Calculated properties

| Compound | Case | Method | Remark | Result |
|---|---|---|---|---|
| substrate-free (-201) film of beta-Ga2O3 (C2/m) made up of 6 cationic layers | 2 excess O per face, as peroxide, per 45 Å² cell, 2×1 supercell, hkl referred to 12.2 × 3.0 × 5.8 Å | r²SCAN+rVV10 | not checked against measurements | relative change in interlayer spacing from the bulk value for cation layers 1 and 2 (layer 1 at the surface, mean of the two faces) 12.5 %; relative change in interlayer spacing from the bulk value for cation layers 2 and 3 (layer 1 at the surface, mean of the two faces) -2.2 %; relative change in interlayer spacing from the bulk value for cation layers 3 and 4 (layer 1 at the surface, mean of the two faces) 1.8 % |
| freestanding HfO2 membrane with (101) faces and 8 cation layers, derived from the polar oIII polymorph (Pca2_1) | 36 Å² surface cell with 1 O chemisorbed on each side in a peroxide configuration, polar along [001] | r²SCAN+rVV10 | not checked against measurements; it may have no barrier to the lower form; only metastable | relaxation of the metal-layer spacing d_1,2 compared with the bulk crystal (first layer on the positive side of the polarization) -25.2 %; relaxation of the metal-layer spacing d_2,3 compared with the bulk crystal (first layer on the positive side of the polarization) 13.0 %; relaxation of the metal-layer spacing d_3,4 compared with the bulk crystal (first layer on the positive side of the polarization) -5.0 %; relaxation of the metal-layer spacing d_4,5 compared with the bulk crystal (first layer on the positive side of the polarization) 1.1 % |
| substrate-free GeO2 film (tetragonal rutile, P42/mnm) with (110) orientation and 4 layers of cations | 2×1 (36 Å²), 1×[O ⟶ 2 F] on each face | r²SCAN+rVV10 | not checked against measurements | relative change in interlayer spacing from the bulk value for cation layers 1 and 2 (layer 1 at the surface, mean of the two faces) 0.7 %; relative change in interlayer spacing from the bulk value for cation layers 2 and 3 (layer 1 at the surface, mean of the two faces) 0.1 % |
| freestanding Hf0.5Zr0.5O2 membrane with (011) faces and 8 cation layers, derived from the polar oIII polymorph (Pca2_1) | +1.5% in-plane biaxial strain, no adsorbates, polar axis along [001], Hf and Zr on alternating planes | r²SCAN+rVV10 | this method missed its lab check; it may have no barrier to the lower form; only metastable | relaxation of the metal-layer spacing d_1,2 compared with the bulk crystal (first layer on the positive side of the polarization) -2.8 %; relaxation of the metal-layer spacing d_2,3 compared with the bulk crystal (first layer on the positive side of the polarization) -1.1 %; relaxation of the metal-layer spacing d_3,4 compared with the bulk crystal (first layer on the positive side of the polarization) -0.8 %; relaxation of the metal-layer spacing d_4,5 compared with the bulk crystal (first layer on the positive side of the polarization) 5.1 %; relaxation of the metal-layer spacing d_5,6 compared with the bulk crystal (first layer on the positive side of the polarization) -5.6 %; relaxation of the metal-layer spacing d_6,7 compared with the bulk crystal (first layer on the positive side of the polarization) 12.1 % |
| a free-standing (-201) film of 6 cation layers cut from θ (C2/m) Al2O3 | indexed on a 11.8 × 2.9 × 5.6 Å cell, 2×1 cell, with 4 H2O taken up on each face per 41 Å² cell | r²SCAN+rVV10 | not checked against measurements | relative change in interlayer spacing from the bulk value for cation layers 1 and 2 (layer 1 at the surface, mean of the two faces) 0.1 %; relative change in interlayer spacing from the bulk value for cation layers 2 and 3 (layer 1 at the surface, mean of the two faces) 0.4 %; relative change in interlayer spacing from the bulk value for cation layers 3 and 4 (layer 1 at the surface, mean of the two faces) 0.1 % |